orthorhombic titanium cobalt nickel silicide Ti₃Co₂Ni₂Si₅ (space group No. 25), under biaxial strain of +2% in the (001) plane
functional: r2SCAN
DOS near EF (about ±0.4 eV): 0.417 states/eV per atom